First-principles data

* unsaturated bond on a Si atom bonded to three N atoms, close to the interface of Si₃N₄ on GaN(11̄00), 5.0 Å into the amorphous Si3N4 from interface 2, total charge 0, reaction: Si• + H2 → Si-H + H: HSE (remark: one path at one site in one model; the bonds that change differ from those named; an end point may not be fully relaxed; not checked against measurements) ΔE_rxn (separated reactants → separated products) 0.78 eV
* Ga dangling bond with two As and one O back-bond near the Al₂O₃/Ga-terminated GaAs(001) interface, 0.5 Å into the GaAs from interface 2, the lower cation-terminated (001) face of GaAs against Al2O3, total charge 0, reaction: Ga• + H2 → Ga-H + H: HSE (remark: one path at one site in one model; not checked against measurements) ΔE_rxn (separated reactants → separated products) 1.31 eV
* a Ga dangling bond (backed by two Sb and one O) near the interface of Al2O3 on Ga-terminated GaSb(001), 0.2 Å into the GaSb from interface 1, the upper cation-terminated (001) face of GaSb against Al2O3, total charge 0, reaction: Ga• + H2 → Ga-H + H: r²SCAN+rVV10 (remark: one path at one site in one model; not checked against measurements) ΔE_rxn (separated reactants → separated products) 1.70 eV
* (110)-oriented Si with a HfO₂/SiO₂ stack on top, Si dangling bond (backed by three Si, a centre of the Pb family) near the interface, 0.8 Å into the Si from interface 4, the lower (110) face of Si against SiO2, total charge 0, reaction: Si• + H2 → Si-H + H: HSE (remark: one path at one site in one model; this method missed its lab check) ΔE_rxn (separated reactants → separated products) 1.17 eV